| Formula | Symmetry | expt. | Method | E_f [eV/atom] |
|---|---|---|---|---|
| Ca₂AuAs₂ | P-6m2, #187 | - | DFT-r2SCAN | -0.97 |
| Hf4Cu3Sb | I4/mmm | - | DFT-r2SCAN | -0.17 |
| NaTh₂Ga₂Ge₂N₂ | P-3m1, #164 | - | DFT-r2SCAN | -0.94 |
| LiBiO₂(OH)₂ | C2/c, #15 | - | r2SCAN+D4 | -1.25 |
| Ge₂MoN₄ | P6₃/mmc, #194 | - | DFT-r2SCAN | -0.35 |
| B1 strontium monoselenide | - | formation enthalpy = -385.8 kJ/mol (298 K) | r2SCAN+rVV10 | -2.38 |
| Na₃Pd₄Sc₃Te₁₄ | R3m, #160 | - | r2SCAN+rVV10 | -0.82 |
| CaPd₃O₄ | Pm-3n, #223 | - | DFT-r2SCAN | -1.35 |
| KAuTe | P63/mmc | - | r2SCAN+rVV10 | -0.73 |
| CaLa₅Si₁₂ON₂₁ | P1, #1 | - | DFT-HSE06 | -1.46 |
| Mn4Pt12B | Im-3m | - | DFT-r2SCAN | -0.52 |
| lithium oxide chloride | Pm-3m, #221 | - | DFT-r2SCAN | -1.99 |
| TiRuBe₂ | Fm-3m, #225 | - | DFT-r2SCAN | -0.32 |
| Ta₂S₃ | P2₁/m, #11 | - | DFT-r2SCAN | -1.15 |
| Li12Nb4O15(O2) | Cm | - | DFT-HSE06 | -2.38 |
| TaTeI₃ | C2/c, #15 | - | DFT-HSE06 | -0.53 |
| LiCu₃ | P6₃/mmc, #194 | - | DFT-r2SCAN | 0.00 |
| Li₂B₃C₃ | P6₃/mcm, #193 | - | DFT-r2SCAN | -0.24 |
| LiSc₃S₄ | R-3m, #166 | - | DFT-r2SCAN | -2.07 |
| La₄MgSb₅ | I4/m, #87 | - | DFT-r2SCAN | -1.18 |
| nickel(III) fluoride | R-3, #148 | - | r2SCAN+U | -1.85 |
| Na₂Li₆Ti₁₂B₃₂I | R-3m, #166 | - | DFT-r2SCAN | -0.85 |
| CuScTi₉O₂₀ | C2/m, #12 | - | DFT-r2SCAN | -3.21 |
| RbHf₆Ti₉C₁₂O₆ | P-31m, #162 | - | DFT-r2SCAN | -1.66 |